DFT results

crystal & functional & lattice thermal conductivity along the b axis at room temperature from the Boltzmann transport equation with HSE06 [W/mK] & phonon thermal conductivity along c at room temperature from Boltzmann transport calculations with the HSE06 hybrid functional [W/mK] & Λ at κ_cum/κ_L = 0.5 (HSE06 phonon BTE, 300 K) [nm] & mean lattice contribution to the thermal conductivity at room temperature with all elements monoisotopic (Boltzmann equation, HSE06) [W/mK] & 4-phonon scattering normalised by total scattering for heat-transporting modes at room temperature (phonon Boltzmann equation, HSE06 hybrid DFT) [%] & lattice thermal conductivity (LTC) along the highest-LTC direction, HSE06-BTE, 300 K [W/mK] & experiment \\
\hline
pseudobrookite-type TiAl2O5 & HSE06 & 12.59 & 11.34 & 99.4 & 11.46 & 9.7 & 12.59 & thermal conductivity 2 W/(m K) \\